At the r2SCAN+rVV10 level, a short-circuited Ir(111)/Hf0.5Zr0.5O2(111)/Ir(111) capacitor with the film in the ferroelectric Pca2_1 phase (t_FE = 8 cation layers, ordered alloy, Ir (FCC) strained to match the FE, single domain, abrupt metal/FE interfaces, P = 0 for cubic fluorite) (remark: not checked against measurements) shows a minimum principal strain of the electrode matched to the film (tensile positive) of -0.8 % and an electrode ε_1 (higher principal value, matched to film, tensile +) of 1.8 %.
According to r2SCAN, wurtzite AlN doped with 33.3% Y on the cation sites (zero external stress, random alloy modelled by one Al32Y16N48 SQS, no domain walls) (remark: not checked against measurements) has an e33 of 2.04 C/m2, an e31 of -0.80 C/m2, an e15 of -0.41 C/m2 and an e31,f of -1.87 C/m2.
At the r2SCAN+rVV10 level, an O atom (in C5HF6O2, which has no bond to the surface; bonded to C; accepting an H bond from O; one of 2 alike) of reacted hexafluoroacetylacetone (enol) (split into C5HF6O2 (with no bond to the surface) and H (on O)) on hydroxylated α-Al2O3(0001) surface with 15.3 bridging OH groups per nm² (θ = 0.73 nm⁻²) (remark: other products may be lower) shows an O–C bond length of 1.24 angstrom, a H···acceptor distance of the hydrogen bond accepted from O of 1.85 angstrom and a perpendicular height above the outermost heavy atom of the adsorbate-free substrate of 2.4 angstrom.
At the HSE06 level, an N dangling bond (backed by two Si) with added F near the interface of nitrided SiO2 on Si(001) (2.0 Å into the a-SiO2 from interface 2) (remark: one site in one model) shows a M_tot (spin) for charge state 0 of 0.00 μ_B, a distance from the F atom to its nearest bonded neighbor, N, in the 0 charge state of 1.402 angstrom and an IAO charge on the fluorine atom (q = 0) of -0.22 e.
According to ωB97M-V//ωB97X-D3(BJ), the gas-phase dissociative ionization e⁻ + Mo(CO)3(PMe3) → Mo(CO)3⁺ + PMe3 + 2 e⁻ (remark: not checked against measurements; far from the other functionals) has a reaction threshold energy from thermochemistry at 0 K of 9.42 eV.
According to LDA, perovskite SrTiO3 with 1 Zr for Ti in 4 formula units ((001) film at 0% biaxial strain, space group P1, pseudocubic axes a ≤ b) (remark: the same calculation in PBEsol on the r2SCAN+rVV10 structure missed its lab check; for one orientation of the dopants; its symmetry isn't settled) has a high-frequency dielectric constant along a of 5.64, a b-axis optical permittivity of 5.67 and an optical permittivity ε_∞ along c of 5.58.
According to r2SCAN on r2SCAN+rVV10 geometries, intact adsorbed AlEt3 on Ir(111)-(2×2)-O (θ = 1/4, fcc sites) (θ = 0.98 nm⁻²) (remark: at best metastable, as a reacted form is lower) has an adsorbate-modified work function of 4.94 eV.
According to rev-vdW-DF2, TaBr adsorbed on Si-terminated TaSi2(10-12) has a q_ads (Bader) of 0.53 e, a work-function difference between the surface with and without the adsorbate, one adsorbate per 1.53 nm² of 0.09 eV and a highest harmonic vibrational frequency of the adsorbate of 255 cm-1.
According to PBEsol, a single Rh adatom at an Ti-substituted A-type step of Rh(111), with every second edge atom replaced by Ti (remark: the added element's arrangement is assumed) has a first-neighbor distance to Ti at the foot of the step of 2.45 angstrom, a Bader atomic charge at the step foot of -0.25 e and a magnitude of the Hirshfeld spin moment at the step's foot of 0.00 μ_B.
According to harmonic transition-state theory on r2SCAN+rVV10//rev-vdW-DF2, CH3OH* → CH2OH* + H* on EtCp-precovered Ru(0001) (1.9 EtCp/nm²) (supercell area of 1.59 nm²) (remark: the same calculation in rev-vdW-DF2 missed its lab check on clean surfaces' barriers; any barrier to entering the layer is left out) has a log10 of the reactive sticking coefficient at 300 °C, neglecting site blocking by the layer of -3.5.
At the LAK on r2SCAN geometries level, an O atom (bonded to 3 Ga; 2.93 Å from the defect) at an O vacancy (charge 0; the missing O was bonded to 2 In and 1 Ga; nearest metals In at 1.8 Å, In at 2.3 Å, Ga at 2.6 Å, Ga at 3.0 Å and Ga at 3.3 Å) in amorphous In-Ga-Zn-O (In:Ga:Zn = 3:2:1) (remark: such values missed their lab check; a learned potential made the glass; it may ionize in a larger cell) shows a C_Q(¹⁷O) of 3.97 MHz.
At the r2SCAN+rVV10//rev-vdW-DF2 level, the surface reaction CoCl2(ads) + SiH3(ads) → CoCl(ads) + SiH3Cl(ads) on Co/Si-terminated CoSi(100) (remark: this method puts whole depositions too far uphill; the energy of spin polarization is rev-vdW-DF2's; the slab's lower magnetic state isn't used) shows a reaction energy with each species adsorbed separately of 0.74 eV.